Compound & Case & Theory & Voronoi atomic spin population ρ [electrons] \\
\hline
4H-carborundum & Sc substitutional on Si adjacent to a C-on-Si antisite defect, 4H polytype, charge 0, spin 1/2, on the hexagonal site of Si and the quasi-cubic site of Si, about Cs symmetry, nucleus: C with 3 C at 1.41 to 1.55 Å, part of the defect, 2.74 Å from the atom with the most spin & r²SCAN on HSE06 geometries & -0.017 \\